Computed values

According to PET-OMat-S (machine-learned potential), NbTe$_4$ [P4/mcc] has a bulk modulus of 27 GPa.

At the MACE-MPA-0+D3(BJ) (machine-learned potential) level, InGaAl2O6 [Cm] shows a bulk modulus of 156 GPa.